Calculated properties

[DFT-PBE] TeS₃ (#229) (remark: doubtful): density of states within about 0.4 eV of the Fermi energy = 0.500 states/eV per atom, ΔH_mix from the Pm3̄m end members Te and S = -36.75 meV atom⁻¹
[DFT (LDA)] TiMoSi2 (P21/m), (010) surface, 4.0 Å film: γ_surf = 2.20 J m⁻²